Ge3Si3N8 (Pm) by DFT-LDA -> directionally averaged hole effective mass (harmonic mean) 1.189 m_0
PtSiV (F-43m), in the VRuSi lattice by DFT (PBEsol) -> net spin moment 0.32 Bohr magnetons per atom
B$_2$InN$_4$Y (Cm), at p = 5 GPa by HSE06@PBE -> computed lowest direct bandgap 1.895 eV
O$_3$Rh$_2$ (R-3c), biaxially strained by +1.6% in the (0001) plane, cell otherwise fixed by DFT (PBE) -> lowest optical phonon frequency at Γ (imaginary shown as negative) 180.5 1/cm
Ba3ZrTi2O9 (Pmm2), at 3 GPa by DFT (PBE) -> computed E$_{gap}$ 2.11 eV
SbFeO2F2 (C2/c), +1% biaxial strain in the (100) plane by r2SCAN meta-GGA -> longest F bond length in the first coordination shell 1.996 Å, out-of-plane strain ε$_⊥$ for the (100) orientation -0.293 %
HfZrN2 (P4mm), -2% biaxial strain in the (001) plane by DFT (PBEsol) -> mean density of states in a window of roughly ±0.4 eV centred on E$_F$ 0.290 states/eV per atom, ⟨σ$_∥$⟩ (tension positive) -16.11 GPa
GeBiSbSe4 (R3m) by DFT-LDA -> V/N 24.9 Å³/atom